PBEsol on HSE06 geometries gives an Al_Ga-Fe_Ga pair in GaN (charge 0, spin 5/2, about C1 symmetry, nucleus: Ga with 4 N at 1.94 to 1.95 Å, 3.18 Å from the atom with the most spin, the higher in isotropic coupling's size of 2 such) a ⁶⁹Ga nuclear quadrupole coupling eQV_zz/h of -2.54 MHz and a spin-up minus spin-down electron count in the atom's Voronoi cell of 0.014 electrons.